First-principles data

hexagonal close-packed tantalum metal / spline MEAM (force field) / energy relative to the Cccm phase: 53.18 meV atom⁻¹